Computed values

According to r2SCAN+rVV10, CrSiO2F2 (space group Cmcm) has an atomic volume of 13 Å3/atom.